Calculated properties

compound	symmetry	case	functional	remark	result	lab value
C	Fd-3m, No. 227	substitutional O atom (OC), total magnetization (μB): 0 for q = 0, 1 for q = -1	DD-r2SCAN	the spin is unsure; may be a broken-symmetry spin state	transition level above valence band (0/-1) 4.36 eV; transition level below conduction band (0/-1) 1.22 eV	C60 (Fm-3m): defect level below the conduction band 0.3 eV (film, for O, acceptor-like recombination centre)
hydroxylated monoclinic HfO2(-111), with 2.3 terminal OH and 2.3 bridging OH per nm²	-	Cl atom (bonded to Hf of the surface) of reacted PCl3 (split into Cl2P (on Hf and O) and Cl (on Hf)), coverage 0.76 per nm²	HSE06 ΔSCF on r2SCAN+rVV10 geometries	not checked against measurements; other products may be lower	core-level Cl 2p3/2 binding-energy shift (relative to Cl bonded to P in gaseous PCl3) -3.63 eV	-
S3SeZn4	P-43m, No. 215	As interstitial (As_i), ordered phase of the alloy, optimal growth conditions for incorporation, As chemical potential 0 eV relative to its elemental reference	r2SCAN with HSE06 band edges	a lower state may be missing; not checked against measurements	formation energy with Fermi level at valence band top (charge +2) 1.85 eV; formation energy with Fermi level at valence band top (charge +1) 2.42 eV; formation energy with Fermi level at valence band top (charge 0) 3.72 eV; formation energy with Fermi level at valence band top (charge -1) 5.86 eV; formation energy with Fermi level in mid gap 3.72 eV	-
(2×1)-reconstructed Si0.5Ge0.5(100) with each dimer atom capped by a single H	-	Cl atom (in Cl3Ga; bonded to Ga; one of 2 alike) of reacted GaCl3 (inserted into a surface Ge-Si bond), adsorbed at a surface density of 0.82 × 10¹⁴ per cm²	PBEsol ΔSCF on r2SCAN+rVV10 geometries	its lab check passed, but had no case like this; one random arrangement of the alloy; other products may be lower	core-level Cl 2p3/2 binding energy (from the vacuum level of the adsorbate-free surface, calibrated to one measured line) 203.15 eV	-
CoAl	Pm-3m	under a constant hydrostatic tension of 2 GPa, in tension along [111], other stresses relaxed, stress and strain counted from the hydrostatic state	RPBE	-	true tensile stress (at 1% tensile strain) 2.93 GPa; true tensile stress (at 2.5% tensile strain) 6.83 GPa; true tensile stress (at 5% tensile strain) 12.1 GPa; true tensile stress (at 7.5% tensile strain) 16.2 GPa; true tensile stress (at 10% tensile strain) 19.2 GPa; true tensile stress (at 12.5% tensile strain) 21.4 GPa	-
amorphous In-Ga-Zn oxide (In:Ga:Zn = 1:4:1)	-	O atom (bonded to 3 Ga; 2.90 Å from the defect) at an O vacancy holding one H (charge -1; as H on metal; the missing O was bonded to 2 Ga and 1 Zn; nearest metals Zn at 1.6 Å, Ga at 1.7 Å, Ga at 1.9 Å, Ga at 3.2 Å and Ga at 3.2 Å)	HSE06 on r2SCAN geometries	such values missed their lab check; a learned potential made the glass; metals trap two of the electrons, and in HSE06 such forms are almost never as stable as charge +1	quadrupole coupling C_Q of ¹⁷O 4.38 MHz	-
(0001) surface of ruthenium with every fcc hollow occupied by one hydrogen atom	-	C atom (in a molecule with no bond to the surface; bonded to 3 C) of intact adsorbed benzaldehyde, adsorbed at a surface density of 0.99 × 10¹⁴ per cm²	PBEsol ΔSCF on r2SCAN+rVV10 geometries	its lab check passed, but had no case like this; a charge-transfer final state, so the main line may lie higher	core-level C 1s binding energy (from the Fermi level, calibrated to one measured line) 284.31 eV	-
amorphous-phase In2O3	-	O atom (neighbours In at 2.06 Å (which has 5 O), In at 2.12 Å (6 O), In at 2.15 Å (6 O); 3.86 Å from the defect) at an O vacancy (charge +2; the missing O was bonded to 4 In; nearest metals In at 2.1 Å, In at 2.1 Å, In at 2.6 Å, In at 3.0 Å and In at 3.5 Å)	r²SCAN	not checked against measurements; a learned potential made the glass; without the cell's charged background, about 0.2 eV higher per unit of positive charge; with the core hole its sign may differ	initial-state O 1s binding-energy shift (relative to its element's mean in the defect-free film) -0.32 eV; initial-state O 1s binding-energy shift (relative to the same atom without the defect) -0.45 eV	-
Zr(NEtMe)4 adsorbed on bare wurtzite ZnO(10-10)	-	molecular adsorbate, areal density 0.54 nm⁻²	RPBE-D3//r2SCAN+rVV10	not checked against measurements	adsorption energy (negative if bound) -3.85 eV	-
gaseous ZnO	-	name: zinc monoxide	binary-encounter-Bethe (BEB) theory on Hartree-Fock orbitals with an ωB97M-V threshold	this method missed its lab check; spin-contaminated	peak total electron-impact ionization cross section 4.35 Å²	-
α-Al2O3	-	Mo interstitial (Mo_i), total magnetization (μB): 2 for q = +2, 1 for q = +1	DD-r2SCAN	-	transition level above valence band (+2/+1) 6.33 eV; transition level below conduction band (+2/+1) 3.82 eV	-
unmodified MgO (100) surface	-	ordered monolayer of the alcohol C12H26O (R-OH → RO* + H*, R = dodecyl, H* on a surface anion)	rev-vdW-DF2	not checked against measurements; a small difference, which magnifies errors; at one density or more, protons moved, so the layer isn't quite the equation's product	reaction energy per added molecule (on going from 3.25 to 3.79 per nm², negative if favourable) -1.6 eV; reaction energy per added molecule (on going from 3.79 to 4.55 per nm², negative if favourable) -2.3 eV	-
a shorted capacitor of wurtzite Al0.67Sc0.33N (0001) between Ti-ended TiN(111) electrodes	-	8 cation planes thick, ordered alloy with zigzag chains of the rarer cation, rock-salt TiN strained to fit the film, abrupt single-domain model, with Ru in place of the metal of the electrode's first plane at its top interface, at the bottom electrode	TASK on r2SCAN+rVV10 geometries	the same calculation in r2SCAN+rVV10 missed its lab check; the electrode is strained by up to 5.6%; an electrode reconstructed; includes any change in the interface's bonding	change in the electron barrier on polarization switching (pointing away from the electrode minus toward it) -1.14 eV	-
loss of one H atom from adsorbed AlH(CH3)Cl to the surface, forming Al(CH3)Cl* and H*, on Al-terminated Ni2Al3(10-11)	-	-	optB88-vdW//rev-vdW-DF2	the same calculation in rev-vdW-DF2 missed its lab check	activation barrier from the adsorbed reactant 0.44 eV; energy of the transition state relative to the gas-phase reactant -1.91 eV	-
reaction Mo(PhEt)2* → Mo(cyclo[C(CHCH3)CHCHCHCHCH])(PhEt)* + H* on Mo(110) precovered with 9.1 CO per nm²	-	1.75 nm² cell, PhEt: ethylbenzene	harmonic transition-state theory on r2SCAN+rVV10//rev-vdW-DF2	the same calculation in rev-vdW-DF2 missed its lab check on clean surfaces' barriers; any barrier to entering the layer is left out; may be too fast, as any rise to the separated fragments isn't counted	log10 of the reaction probability per collision from the gas (300 °C, if the layer doesn't block it) 0.0	-
amorphous ternary oxide containing gallium and zinc in a mole ratio of 1 to 2	-	O atom (bonded to 1 Ga and 3 Zn; 2.89 Å from the defect) at interstitial H (charge +1; as a hydroxyl; nearest metals Ga at 2.5 Å, Zn at 2.6 Å, Zn at 2.7 Å, Ga at 2.8 Å and Zn at 3.0 Å)	r²SCAN	not checked against measurements; a learned potential made the glass; includes a lasting rearrangement of the glass; without the cell's charged background, about 0.2 eV higher per unit of positive charge; with the core hole its sign may differ	initial-state O 1s binding-energy shift (relative to its element's mean in the defect-free film) 0.41 eV; initial-state O 1s binding-energy shift (relative to the same atom without the defect) 0.14 eV	-
a Ga vacancy with added H near the interface of SiO2 on the polar faces of GaN	-	3.3 Å into the GaN from interface 1, the Ga face, (0001), of GaN against SiO2	TASK	one site in one model; one charge is only metastable; a broken-symmetry spin state; the same calculation in HSE06 missed its lab check	transition level above valence band of GaN (+1/0) -0.12 eV	-
atomic Rh adsorbed on Al/Rh-terminated RhAl(110) precovered with 11.9 Al per nm²	-	1.01 nm² cell	r2SCAN+rVV10//rev-vdW-DF2	the same calculation in rev-vdW-DF2 missed its lab check on clean surfaces	formation energy (against Rh(s)) -2.40 eV; change in adsorption energy from the clean surface (positive if weaker) -3.47 eV	-
zinc-blende InSb	F-43m	I on Sb's site	HSE06 + a hydrogenic model with r2SCAN's band mass	an unsure finite-size correction; spin-orbit coupling matters here, and is left out; this method missed its lab check	transition level above valence band (+2/+1) 0.36 eV; transition level below conduction band (+2/+1) 0.00 eV; transition level above valence band (+1/0) 0.36 eV; transition level below conduction band (+1/0) 0.00 eV	-
initially bare Si(100), with buckled dimers (p(2×2)), after adsorbing 6.8 I per nm²	-	removal of one surface atom as SiI4(g), 1.18 nm² cell	HSE06//r2SCAN+rVV10	not checked against measurements; an upper bound	removal energy (at the easiest site found, with any ligands taken from the surface) 4.93 eV	-
Mg-doped antipolar orthorhombic Pbca Hf0.5Zr0.5O2 with 6.25% Mg on the cation sites and 3.12% charge-compensating O vacancies on the O sites	-	on a (111) polar-phase template at +2% epitaxial strain, in its own energetically favored orientation, one Hf15Zr15Mg2O62 quasirandom configuration	r2SCAN+rVV10	-	mean Bader charge of Mg 1.77 e; mean Bader charge of Hf 2.73 e; mean Bader charge of Zr 2.69 e; mean Bader charge of O -1.37 e	-
p(2×2) asymmetric-dimer reconstruction of clean Ge(100)	-	surface Ge atom (bonded to 4 Ge, and to Ti of the adsorbate; 1.7 Å below the adsorbate-free surface's top heavy atom) beside the adsorbed product of the step TiCl4 → TiCl3* + Cl*, adsorbed at a surface density of 0.78 × 10¹⁴ per cm²	PBEsol ΔSCF on r2SCAN+rVV10 geometries	its lab check passed, but had no case like this; a 3p hole stands in for the 3d one; the product may have lower forms	core-level Ge 3d5/2 binding energy (from the vacuum level of the adsorbate-free surface, calibrated to one measured line) 33.81 eV; core-level Ge 3d5/2 binding-energy shift (relative to the substrate's own line) -0.01 eV	-
aqueous [Hf(C6H5O)(OH)(H2O)6]²⁺	-	dodecahedral, singlet, ligand bound by 1 phenolic O; ligand, in any protonation state: phenolate	B3LYP-D4/C-PCM with no outer waters	-	O-H bond length of the most positive H 0.971 Å; zero-point energy 673.7 kJ/mol; coordination number of Hf 8	-
decomposition of the NH adsorbate to H and N adatoms on mixed Si/Ti-terminated Ti5Si3(0001)	-	-	r2SCAN+rVV10//rev-vdW-DF2	not checked against measurements; run without spin, with rev-vdW-DF2's change with spin added; the program warned about an electronic state; an adsorbed atom has sunk below the surface	reaction energy (each species adsorbed separately) -2.84 eV	-
amorphous ternary oxide containing indium and zinc in a mole ratio of 1 to 1	-	Zn atom (bonded to 4 O; 3.52 Å from the defect) at an O vacancy (charge 0; the missing O was bonded to 1 In and 2 Zn; nearest metals Zn at 1.4 Å, Zn at 1.7 Å, In at 1.9 Å, Zn at 3.4 Å and Zn at 3.5 Å)	r²SCAN	not checked against measurements; a learned potential made the glass; with the core hole its sign may differ	initial-state Zn 1s binding-energy shift (relative to its element's mean in the defect-free film) -0.05 eV; initial-state Zn 1s binding-energy shift (relative to the same atom without the defect) -0.02 eV	-
amorphous ternary oxide containing gallium and zinc in a mole ratio of 5 to 1	-	10 O atoms (those within 4 Å of the defect) at interstitial H (charge -1; as H on metal; nearest metals Ga at 1.6 Å, Ga at 2.1 Å, Ga at 2.5 Å, Ga at 3.0 Å and Ga at 3.7 Å)	r²SCAN	not checked against measurements; a learned potential made the glass; usually not the lowest form at this charge; includes a lasting rearrangement of the glass; without the cell's charged background, about 0.2 eV higher per unit of positive charge	mean initial-state O 1s binding-energy shift (relative to the same atoms without the defect) -0.15 eV	-
homoepitaxial Ag adatom on Ag(111) under 1.5% biaxial tensile strain	-	-	r2SCAN+rVV10	this method missed its lab check on metal adatoms	adsorption energy from the free atom (negative if bound) -2.418 eV	-
Al3Pd2	P-3m1, No. 164	freestanding 0.84-nm-thick (11-20)-oriented thin film, 4-atomic-layer-thick film	PBEsol on rescaled r2SCAN geometries	-	density of states at the Fermi level 0.383 states/(eV atom)	-
the aqueous conversion of [Bi(C2H7O7P2)(H2O)7]²⁺ (dodecahedral, singlet, ligand bound by 1 phosphoryl O, protonated at alcohol O and phosphoryl O ×3) to [Bi(C2H7O7P2)(H2O)5]²⁺ (capped trigonal prismatic, singlet, ligand bound by 2 phosphoryl O, protonated at alcohol O and phosphoryl O ×3)	-	balanced by liquid water; ligand, in any protonation state: 1-hydroxyethane-1,1-diphosphonate	r2SCAN-D4/SMD//B3LYP-D4 with no outer waters	not checked against measurements	standard Gibbs energy change at 25 °C 3.7 kJ/mol	-
a free-standing (-111) film of 6 cation layers cut from monoclinic (P21/c) Hf0.5Zr0.5O2	-	Hf and Zr in alternate planes, bare, doped with 1 Mg for Hf and 1 O vacancy per 44 Å² cell, dopants in the outermost cation layer	PBEsol on r2SCAN+rVV10 geometries	the same calculation in r2SCAN+rVV10 missed its lab check	segregation energy from the film's middle (negative if favorable) -1.625 eV per Mg	-
Ti	P6_3/mmc, No. 194	P interstitial (P_i), preferred site, P with 6 Ti nearest neighbors, PH3 as P source and H2 as by-product	PBEsol on rescaled r2SCAN geometries	not checked against measurements	solution energy (without zero-point energy) -1.05 eV; solution energy (with zero-point energy from r2SCAN) -1.21 eV	-
unmodified AlN (10-10) surface	-	ordered monolayer of the thiol C6H6S (R-SH → RS* + H*, R = phenyl, H* on a surface anion), 2-molecule cell, 2.59 molecules/nm²	rev-vdW-DF2	this kind of calculation missed its lab check	monolayer thickness (from the uncoated surface's top atom to the molecules', not counting H) 3.7 Å	-